Computed values

compound & symmetry & theory & remark & alloy formation enthalpy from the Pm$\bar{3}$m parent compounds SrTiO$_{3}$ and SrZrO$_{3}$ [meV/atom] \\
\hline
Sr2ZrTiO6 & Fm-3m & GGA-PBEsol & doubtful: the cell and its end members may not have kept one structure & 1.005 \\
cubic Ti$_{3}$ZrSr$_{4}$O$_{12}$ & No. 229 & rigid-ion Morse (force field) & doubtful: the cell and its end members may not have kept one structure & 2.156 \\